{"formula": "amorphous 56.8Al2O3–30.5SiO2–12.7Bi2O3 (mol%)", "xc": "r2SCAN+rVV10", "remark": "a learned potential made the glass; this method failed its lab check; its conductivities tend to be low", "harmonic (Allen-Feldman) thermal conductivity at 100 K [W/mK]": 0.396, "harmonic (Allen-Feldman) thermal conductivity at 150 K [W/mK]": 0.614, "harmonic (Allen-Feldman) thermal conductivity at 200 K [W/mK]": 0.781, "harmonic (Allen-Feldman) thermal conductivity at 250 K [W/mK]": 0.904, "harmonic (Allen-Feldman) thermal conductivity at 400 K [W/mK]": 1.11, "harmonic (Allen-Feldman) thermal conductivity at 500 K [W/mK]": 1.18}
{"formula": "a-B51C49 (1.772 g/cc)", "xc": "r2SCAN+rVV10", "remark": "a learned potential made the glass; this method failed its lab check; its conductivities tend to be low", "harmonic (Allen-Feldman) thermal conductivity at 600 K [W/mK]": 1.93}
{"formula": "a-C56Si26H18 (2.434 g/cc)", "xc": "r2SCAN+rVV10", "remark": "a learned potential made the glass; this method failed its lab check; its conductivities tend to be low", "harmonic (Allen-Feldman) thermal conductivity at 100 K [W/mK]": 0.404, "harmonic (Allen-Feldman) thermal conductivity at 150 K [W/mK]": 0.632, "harmonic (Allen-Feldman) thermal conductivity at 200 K [W/mK]": 0.798, "harmonic (Allen-Feldman) thermal conductivity at 250 K [W/mK]": 0.917, "harmonic (Allen-Feldman) thermal conductivity at 400 K [W/mK]": 1.11, "harmonic (Allen-Feldman) thermal conductivity at 500 K [W/mK]": 1.17}
{"formula": "a-As37Te63", "xc": "r2SCAN+rVV10", "remark": "a learned potential made the glass; this method failed its lab check; its conductivities tend to be low", "harmonic (Allen-Feldman) thermal conductivity at 100 K [W/mK]": 0.122, "harmonic (Allen-Feldman) thermal conductivity at 150 K [W/mK]": 0.126, "harmonic (Allen-Feldman) thermal conductivity at 200 K [W/mK]": 0.128, "harmonic (Allen-Feldman) thermal conductivity at 250 K [W/mK]": 0.128, "harmonic (Allen-Feldman) thermal conductivity at 400 K [W/mK]": 0.129, "harmonic (Allen-Feldman) thermal conductivity at 500 K [W/mK]": 0.129}
{"formula": "amorphous 32.8La2O3–31.1Al2O3–36.1GeO2 (mol%)", "xc": "r2SCAN+rVV10", "remark": "a learned potential made the glass; this method failed its lab check; its conductivities tend to be low", "harmonic (Allen-Feldman) thermal conductivity at 100 K [W/mK]": 0.369, "harmonic (Allen-Feldman) thermal conductivity at 150 K [W/mK]": 0.499, "harmonic (Allen-Feldman) thermal conductivity at 200 K [W/mK]": 0.589, "harmonic (Allen-Feldman) thermal conductivity at 250 K [W/mK]": 0.652, "harmonic (Allen-Feldman) thermal conductivity at 400 K [W/mK]": 0.754, "harmonic (Allen-Feldman) thermal conductivity at 500 K [W/mK]": 0.787}
{"formula": "a-Al0.49Si0.34La0.17O1.477N0.128", "xc": "r2SCAN+rVV10", "remark": "a learned potential made the glass; this method failed its lab check; its conductivities tend to be low", "harmonic (Allen-Feldman) thermal conductivity at 600 K [W/mK]": 1.12}
{"formula": "amorphous 50In2O3–28.3Al2O3–10.4Ga2O3–11.3SiO2 (mol%)", "xc": "r2SCAN+rVV10", "remark": "a learned potential made the glass; this method failed its lab check; its conductivities tend to be low", "harmonic (Allen-Feldman) thermal conductivity at 600 K [W/mK]": 0.906}
{"formula": "amorphous 83In2O3–5.7Al2O3–11.3SiO2 (mol%)", "xc": "r2SCAN+rVV10", "remark": "a learned potential made the glass; this method failed its lab check; its conductivities tend to be low", "harmonic (Allen-Feldman) thermal conductivity at 600 K [W/mK]": 0.836}